Within LAK on r2SCAN geometries, an O atom (bonded to 3 In; 2.81 Å from the defect) at interstitial H (charge -1; as H on metal; nearest metals Zn at 1.7 Å, In at 2.0 Å, Zn at 2.5 Å, Zn at 3.2 Å and In at 3.3 Å) in amorphous In-Zn-O with In:Zn = 5:1 (remark: such values missed their lab check; a learned potential made the glass; usually not the lowest form at this charge) is found to have a C_Q (e²qQ/h) of ¹⁷O of 4.27 MHz.

Within r2SCAN+rVV10//rev-vdW-DF2, the reaction Al(CH3)2F* → Al(CH3)F* + CH3* on Al-terminated D0₂₃-ZrAl3(110) (remark: this method puts whole depositions too far uphill) is found to have a reaction energy at infinite separation of the adsorbed species of 0.10 eV.

Within r2SCAN, a He_i center in orthorhombic dinickel silicide (Ni2Si) (Pnma) (lowest-energy site, He coordinated by 2 Ni, host Ni pushed off lattice sites) is found to have a Bader charge on He of -0.10 e and a volume of the He atom's Bader basin of 3.6 Å^3.

A N_P center in cubic Al3GaP4 (P-43m) (atomically ordered alloy, each species in equilibrium with its pure elemental phase) was studied in HSE06 (remark: not checked against measurements), where its ΔHf (EF = E_VBM + Eg/2) equals 0.47 eV, its lowest-formation-energy charge state at midgap equals 0.00 e and its defect formation energy of the 0 charge state for EF at the valence band edge equals 0.47 eV.

N_O–Si_La in hexagonal lanthanum oxide (charge +1, spin 1/2, on the O site with 6 La at a mean 2.73 Å, about Cs symmetry, nucleus: Si with 4 O at 1.65 to 1.68 Å, part of the defect, 3.62 Å from the atom with the most spin) was studied in HSE06 (remark: this charge is never the stable one; the isotropic part lacks core polarization), where its ²⁹Si isotropic hyperfine coupling constant equals 0.86 MHz and its b(²⁹Si) (A∥ = a + 2b) equals -0.36 MHz.

the gas-phase reaction AuMe3(CNMe) → AuMe3 + CNMe (CNMe: methyl isocyanide) was studied in a collision-limit estimate on ωB97M-V//PBE0-D3(BJ) (remark: not checked against measurements), where its upper limit of log10 k∞ (k∞ in s⁻¹) at 200 °C equals 3.4, its upper limit of log10 k∞ (k∞ in s⁻¹) at 300 °C equals 6.0 and its upper limit of log10 k∞ (k∞ in s⁻¹) at 400 °C equals 7.8.

Within HISS, an Al vacancy near the Si3N4/Al0.25Ga0.75N interface, polar faces of Al0.25Ga0.75N (Al0.25Ga0.75N side of interface 2, the N-face (000-1) of Al0.25Ga0.75N facing Si3N4, 1.4 Å in, 4 N neighbours) (remark: one site in one model; includes a wider rearrangement of the stack; a broken-symmetry spin state; the same calculation in HSE06 missed its lab check) is found to have a U_eff = E(q+1) + E(q−1) − 2E(q) at q = +1 of 1.08 eV and a U_eff = E(q+1) + E(q−1) − 2E(q) at q = 0 of -0.16 eV.

Within HSE06-D3(BJ)//r2SCAN+rVV10, the reaction CoCl2* → Co vacancy + CoCl2(g) at a top Co atom (originally bonded to 5 F) on CoF2 (110) (1.25 nm² supercell) (remark: not checked against measurements; a structure isn't fully relaxed) is found to have an E_des of the etch product of 3.88 eV.

Within ωB97M-V/C-PCM//B3LYP-D4, the aqueous oxidation of the Al-P bond of Al(OH)2(H2O)-PH2 (a cluster model of AlP) by H2O2 (3 further explicit waters, etchant at 1 mol/L, multistep oxidation) (remark: this method missed its lab check; the change with temperature is unreliable; B3LYP-D4 and ωB97M-V disagree, so the saddle may be misplaced; probably too high, as this functional overestimates saddles with a long O-O bond; the metal has fewer neighbors than in many solids, so may react far more easily than its film; the metal may hold too few waters; ωB97M-V's barriers on metals are below measured ones) is found to have a per-bond log10 TST rate (rate in s⁻¹) for 1 M etchant at T = 80 °C of 1.7.

Within r2SCAN+rVV10 on rev-vdW-DF2 geometries, an ordered monolayer of the carboxylic acid C5H10O2 (R-COOH → RCOO* + H*, R = butyl, H* on a surface anion) on uncovered (110) surface of SnO2 with the rutile structure (remark: not checked against measurements; sensitive to the slab's thickness; a small difference, which magnifies errors) is found to have a reaction energy ΔEr per molecule inserted into the monolayer (from 2.33 to 3.11 molecules/nm², negative if downhill) of -2.2 eV.

Within ωB97M-V/SMD//B3LYP-D4, the Si–Si bond-breaking reaction between water and Si(OH)3-Si(SiH3)2GeH3 (a cluster representing SiGe) under aqueous conditions (in neat water with 3 additional explicit waters, associative route) (remark: this method missed its lab check) is found to have a ΔGPC relative to isolated reactants (T = 25 °C) of -84.4 kJ/mol.

Within PBEsol (partly with r2SCAN force constants) + T-matrix, an Al_i center in diamond (carbon) (q = +2, 1 unpaired spin) (remark: not checked against measurements; leaves out scattering by the defect's spin or reorientation; from a small supercell, whose images affect the defect strongly) is found to have a lowest resonant phonon-scattering frequency, sharp or broad, from the scattering phase shifts of 9.1 THz.

Mg_Al–Ti_Al in 2H-aluminum nitride (most stable configuration of each charge state) was studied in HSEsol (remark: not checked against measurements), where its lowest principal value of the defect elastic dipole, q = -1, Fermi energy at the valence-band maximum (expansion positive) equals 1.3 eV, its intermediate principal value of the force dipole tensor (elastic dipole, positive for dilation of the crystal) in the -1 charge state, EF at the valence band top equals 18.7 eV and its highest principal component of the elastic dipole tensor, P_max (charge state -1, Fermi level at the valence band maximum, positive for expansion of the host) equals 19.6 eV.

Within PBEsol, the band of the Si-N stretch of NH2 bonded to Si (3 modes per cell) at the reacting site before the step N-H* + SiPh(OMe)3 → N-SiPh(OMe)2* + MeOH on β-Si3N4(0001) with 6.0 NH2 and 6.0 NH per nm² (1.5 nm² cell) (remark: such values missed their lab check in r2SCAN+rVV10) is found to have an intensity-weighted band center in the harmonic approximation of 827 cm-1.

the reaction CO* → C* + O* on Al-terminated RuAl(100) precovered with 11.2 CO per nm² (supercell area of 1.07 nm²) was studied in harmonic transition-state theory on optB88-vdW//rev-vdW-DF2 (remark: the same calculation in rev-vdW-DF2 missed its lab check on clean surfaces' barriers; the surface itself rearranges), where its log10 of the rate constant of the forward reaction in s⁻¹ at 200 °C equals -14.7, its log10 of the rate constant of the forward reaction in s⁻¹ at 300 °C equals -10.6, its log10 of the rate constant of the forward reaction in s⁻¹ at 400 °C equals -7.8 and its base-10 logarithm of the reaction probability per incident gas molecule at 300 °C, if not blocked by the layer equals -23.1.

An In atom (bonded to 5 O; 3.57 Å from the defect) at an O vacancy (charge +2; the missing O was bonded to 1 In and 3 Zn; nearest metals Zn at 2.3 Å, In at 2.4 Å, Zn at 2.8 Å, Zn at 2.9 Å and Zn at 3.0 Å) in amorphous In-Zn-O with In:Zn = 1:2 was studied in r2SCAN (remark: such values missed their lab check, which had only other elements; a learned potential made the glass), where its nuclear quadrupole interaction constant C_Q(¹¹⁵In) equals 242 MHz and its electric-field-gradient (EFG) asymmetry η equals 0.56.

Within harmonic transition-state theory on r2SCAN+rVV10//rev-vdW-DF2, the reaction CH3OH* → CH3* + OH* on Ir(211) precovered with 1.6 (Cp) per nm² (1.82 nm² cell) (remark: the same calculation in rev-vdW-DF2 missed its lab check on clean surfaces' barriers) is found to have a log10 of the rate constant of the forward reaction in s⁻¹ at 200 °C of -3.0, a log10 of the rate constant of the forward reaction in s⁻¹ at 300 °C of -0.2, a log10 of the rate constant of the forward reaction in s⁻¹ at 400 °C of 1.7, a 300 °C reverse rate constant per site at unit coverages, log10(k/s⁻¹) of -12.2 and a base-10 logarithm of the reaction probability per incident gas molecule at 300 °C, if not blocked by the layer of -8.6.

Ti-for-W substitution at the (103)[010] symmetric tilt grain boundary in WSi2 with the C11b structure (most stable site, solute coverage of 1 atom per 1.00 nm²) was studied in r2SCAN, where its distance between the titanium solute and its closest silicon neighbor equals 2.55 angstrom, its distance between the titanium solute and its closest tungsten neighbor equals 3.13 angstrom, its Bader charge on the Ti solute atom equals 1.20 e and its site volume of the Ti solute from Voronoi tessellation equals 13.6 Å^3.

Within HSE06 ΔSCF on r2SCAN+rVV10 geometries, a Cl atom (bonded to Mo) of intact adsorbed MoO2Cl2 on hydroxylated monoclinic HfO2(001), with 7.6 bridging OH per nm² (coverage 0.95 per nm²) (remark: its lab check passed, but had no case like this) is found to have a binding energy Eb of the chlorine 2p3/2 level with respect to the vacuum level of the surface without adsorbates (calibrated to one measured line) of 204.37 eV.

solid V(iPr-amd)(C5Me5)Cl (molecular crystal, space group P21/c, Z = 4 in the primitive cell) was studied in rev-vdW-DF2, where its ⟨V–Cl⟩ equals 2.305 angstrom, its ⟨V–N⟩ equals 2.048 angstrom, its ⟨V–C⟩ equals 2.309 angstrom, its shortest intermolecular C···H distance equals 2.66 angstrom, its shortest H···H contact between neighboring molecules equals 2.12 angstrom and its shortest C···C contact between neighboring molecules equals 3.44 angstrom.

the reaction SiH4* + Cl* → SiH3* + HCl* on Co/Si-terminated CoSi2(110) was studied in harmonic transition-state theory on optB88-vdW//rev-vdW-DF2 (remark: the same calculation in rev-vdW-DF2 missed its lab check on barriers; only an estimate, as no saddle converged; a reactant or product has no intact minimum), where its 300 °C reverse rate constant per site at unit coverages, log10(k/s⁻¹) equals 7.6.

gaseous C5Me5 (name: pentamethylcyclopentadienyl radical) was studied in binary-encounter-Bethe (BEB) theory on G0W0 levels//ωB97X-D3(BJ) (remark: this method missed its lab check), where its maximum total EI cross section equals 27.4 Å².

SiH3N(CH3)2(ads) → SiH2N(CH3)2(ads) + H(ads) on Si-terminated PtSi(011), axes b < a < c, at an Pt precoverage of 17.7 nm⁻² (supercell area of 1.58 nm²) was studied in rev-vdW-DF2 (remark: this method missed its lab check on clean surfaces' barriers; the saddle has no imaginary mode on a rigid slab; it binds differently on the clean surface), where its ΔEa,app (covered − clean), with gas-phase reference states equals -0.23 eV.

Within ωB97M-V//ωB97X-D3(BJ), the gas-phase dissociative electron attachment e⁻ + Te(NHMe)(NEtMe) → Te(NHMe) + NEtMe⁻ (remark: not checked against measurements) is found to have a reaction threshold energy from thermochemistry at 0 K of 1.19 eV.